2H-WTe2 by r²SCAN+rVV10 (remark: with spin-orbit coupling) → formation energy with respect to competing phases 58 meV atom⁻¹